First-principles data

a-In–Ga–Zn–O with cation ratio In:Ga:Zn = 3:2:1, Ga atom (bonded to 4 O; to 5 O without the defect; 3.87 Å from the defect) at an O vacancy with one H 6.8 Å away (charge +1; as H on metal; the missing O was bonded to 2 In, 1 Ga and 1 Zn; the metals nearest to the vacant site are Zn at 1.9 Å, In at 1.9 Å, Ga at 2.3 Å, In at 2.5 Å and In at 3.4 Å) / DFT-r2SCAN (remark: such values missed their lab check; a learned potential made the glass; includes a lasting rearrangement of the glass) / ⁷¹Ga C_Q 20.1 MHz / asymmetry parameter of the nuclear quadrupole interaction 0.68
amorphous ternary oxide containing indium and gallium in a mole ratio of 1 to 5, Ga atom (with a share of the trapped electrons; neighbours O at 1.85, 1.92 and 1.94 Å; nearest metal Ga at 2.47 Å; 3.11 Å from the defect) at interstitial H (charge -1; as a hydroxyl; nearest metals Ga at 2.6 Å, In at 2.7 Å, Ga at 2.8 Å, Ga at 3.1 Å and Ga at 3.2 Å) / DFT-r2SCAN (remark: such values missed their lab check; a learned potential made the glass; metals trap two of the electrons, and in HSE06 such forms are almost never as stable as charge +1; includes a lasting rearrangement of the glass) / ⁷¹Ga C_Q -27.0 MHz / asymmetry parameter of the nuclear quadrupole interaction 0.37
a-In–Ga–Zn–O with cation ratio In:Ga:Zn = 2:3:1, Ga atom (bonded to 5 O at 1.84 to 2.34 Å), quenched sample no. 3, free of defects / DFT-r2SCAN (remark: such values missed their lab check; a learned potential made the glass) / ⁷¹Ga C_Q -5.8 MHz / asymmetry parameter of the nuclear quadrupole interaction 0.29
amorphous Ga-Zn oxide (Ga:Zn = 5:1), Ga atom (bonded to 5 O; 3.54 Å from the defect) at interstitial H (charge +1; as a hydroxyl; nearest metals Ga at 2.4 Å, Ga at 2.4 Å, Ga at 2.8 Å, Zn at 2.9 Å and Ga at 3.0 Å) / LAK on r2SCAN geometries (remark: such values missed their lab check; a learned potential made the glass) / ⁷¹Ga C_Q -16.2 MHz
amorphous ternary oxide containing gallium and zinc in a mole ratio of 1 to 1, Ga atom (bonded to 5 O at 1.87 to 2.32 Å), quenched sample no. 5, free of defects / DFT-r2SCAN (remark: such values missed their lab check; a learned potential made the glass) / ⁷¹Ga C_Q 12.6 MHz / asymmetry parameter of the nuclear quadrupole interaction 0.62
a-In–Ga–Zn–O with cation ratio In:Ga:Zn = 2:1:3, Ga atom (bonded to 4 O; 3.95 Å from the defect) at an O vacancy holding one H (charge -1; as H on metal; the missing O was bonded to 1 In and 3 Zn; nearest metals Zn at 2.0 Å, Zn at 2.2 Å, In at 2.2 Å, Zn at 2.4 Å and Zn at 3.2 Å) / DFT-r2SCAN (remark: such values missed their lab check; a learned potential made the glass; it may ionize in a larger cell; metals trap two of the electrons, and in HSE06 such forms are almost never as stable as charge +1) / ⁷¹Ga C_Q 15.7 MHz / asymmetry parameter of the nuclear quadrupole interaction 0.28
a-In–Ga–Zn–O with cation ratio In:Ga:Zn = 1:3:2, Ga atom (bonded to 4 O at 1.81 to 1.89 Å), quenched sample no. 6, free of defects / DFT-r2SCAN (remark: such values missed their lab check; a learned potential made the glass) / ⁷¹Ga C_Q 11.1 MHz / asymmetry parameter of the nuclear quadrupole interaction 0.63
amorphous-phase Ga₂O₃, Ga atom (bonded to 5 O; to 4 O without the defect; 2.55 Å from the defect) at interstitial H (charge -1; as a hydroxyl; nearest metals Ga at 2.4 Å, Ga at 2.5 Å, Ga at 2.8 Å, Ga at 3.0 Å and Ga at 3.0 Å) / LAK on r2SCAN geometries (remark: such values missed their lab check; a learned potential made the glass; metals trap two of the electrons; includes a lasting rearrangement of the glass) / ⁷¹Ga C_Q 18.8 MHz
a-In–Ga–Zn–O with cation ratio In:Ga:Zn = 1:4:1, Ga atom (bonded to 4 O at 1.82 to 1.87 Å), quenched sample no. 6, free of defects / DFT-r2SCAN (remark: such values missed their lab check; a learned potential made the glass) / ⁷¹Ga C_Q 16.2 MHz / asymmetry parameter of the nuclear quadrupole interaction 0.88
amorphous ternary oxide containing gallium and zinc in a mole ratio of 1 to 2, Ga atom (bonded to 4 O; 2.65 Å from the defect) at an O vacancy (charge +2; the missing O was bonded to 2 Ga and 2 Zn; nearest metals Zn at 2.1 Å, Ga at 2.5 Å, Ga at 2.6 Å, Ga at 2.6 Å and Zn at 2.7 Å) / LAK on r2SCAN geometries (remark: such values missed their lab check; a learned potential made the glass) / ⁷¹Ga C_Q 23.6 MHz
a-In–Ga–Zn–O with cation ratio In:Ga:Zn = 1:3:6, Ga atom (bonded to 4 O; 2.39 Å from the defect) at an O vacancy holding one H (charge +1; as H on metal; the missing O was bonded to 2 Ga and 2 Zn; nearest metals Zn at 1.8 Å, Ga at 1.9 Å, Ga at 2.4 Å, Zn at 2.4 Å and Ga at 3.5 Å) / LAK on r2SCAN geometries (remark: such values missed their lab check; a learned potential made the glass; the sign means little, as η is near 1) / ⁷¹Ga C_Q -25.6 MHz
amorphous ternary oxide containing gallium and zinc in a mole ratio of 2 to 1, Ga atom (bonded to 4 O; 3.34 Å from the defect) at an O vacancy holding one H (charge -1; as H on metal; the missing O was bonded to 2 Ga and 1 Zn; nearest metals Ga at 1.8 Å, Ga at 1.9 Å, Ga at 3.1 Å, Ga at 3.1 Å and Zn at 3.3 Å) / HSE06 on r2SCAN geometries (remark: such values missed their lab check; a learned potential made the glass; metals trap two of the electrons) / ⁷¹Ga C_Q -6.4 MHz